* Ca1 Fe3 O4 [#221]: HSE06 magnetic moment 1.50 μ_B/atom
* As1 Cu1 Se2 [#62], ultrathin sheet, 2-layer: r2SCAN+D3(BJ) electron affinity χ 4.59 eV
* B1 C1 U1(100) slab [#63], 9.0 Å thick film: r2SCAN+SOC WF 3.47 eV
* FeIr2 [C2/m]: MACE-MPA-0 (machine-learned potential) (remark: not the ground state) VRH shear modulus G 140.1 GPa, E_VRH 355.1 GPa, ν (Hill average) 0.268, longitudinal sound velocity vl (polycrystalline) 4.969 km s⁻¹, S-wave velocity of the polycrystalline material 2.800 km s⁻¹, elastic Debye temperature θD 388.1 K
* Pd4 Rh1 [#166], neutral interstitial nitrogen atom (Nᵢ), in the palladium-rich limit, using a cell of 35 atoms: BEEF-vdW (remark: doubtful: it includes the strain energy of another functional's geometry) E_f 1.77 eV
* AgAl8 [I4/mmm]: PBEsol (remark: without LO-TO splitting) highest optical phonon frequency at Γ 293 cm^-1
* Pb4Sn2S3Se3 [Pmm2], neutral Se vacancy (site 2 of 3), 24-atom cell, from the pure elements: PET-OMat-S (machine-learned potential) E_f 2.14 eV
* wurtzite-stannite Cu₂CdSiS₄, chromium dopant on a cadmium site (CrCd), substitution level 1/4: r2SCAN+rVV10 substitution energy 0.43 eV
* half-Heusler ZrRuSb, lead dopant on an antimony site (PbSb), 25% Pb-doped: LDA (VWN) electronic density of states near the Fermi level (within about 0.4 eV) 1.146 states/eV per atom
* Cu1 Ga3 Gd1(100) slab [#107], 8.2 Å thick film: HSE06 theoretical band gap 0.00 eV
* Au2 Ni1, (001) slab, around 13 Å in thickness: r²SCAN electronic density of states near the Fermi level (within about 0.2 eV) 0.598 states/eV per atom, spin polarisation near the Fermi level -47.20 %, largest atomic spin magnetic moment 0.662 Bohr magnetons
* As1 Ce1 O1 Ru1 [#129]: PBEsol+SOC magnetic moment 0.14 μ_B/atom
* Br2 Cl4 Rb2 Zr1 [#12]: PET-OMAD-S+D3(BJ) (machine-learned potential) (remark: doubtful) atomic volume 28.0 Å³/atom
* Ge1 Mg2 O4 [#141]: DD-RSH-CAM theoretical widest DOS gap near the Fermi level EF 7.143 eV, theoretical energy separation between the highest filled and lowest empty states 7.143 eV [experimental value: Ge1 Mg2 O4 (spinel, Fd-3m): optical gap 5.1 eV (film, spectroscopic ellipsometry)]
* Sr3ScTi2O9 [P-3m1]: PBEsol electronic density of states near the Fermi level (within about 0.4 eV) 0.424 states/eV per atom
* N1 Sb1 Sr2 Zn1 [#11], neutral antimony-on-zinc antisite (SbZn), 30-atom supercell: r2SCAN+D3(BJ) net μ_spin per cell 1 Bohr magnetons, largest atomic spin magnetic moment 0.181 Bohr magnetons